DFT results

r2SCAN predicts that the (11-23) facet of rhombohedral MnCo3Si4 (R3) (slab: large) has a S adsorption energy (r2SCAN) of -1.61 eV.